DFT results

ordered Ga0.25Al0.75P (P-43m), interstitial Au atom, ordered structure, atoms exchanged with the bulk elements by HSE06 (remark: a lower state may be missing; not checked against measurements) → energy of defect formation with the Fermi level at the gap centre 2.44 eV, stable charge state q at midgap E_F 1 e, defect formation energy of the +1 charge state for E_F at the valence band edge 1.29 eV, defect formation energy of the -1 charge state for E_F at the valence band edge 4.72 eV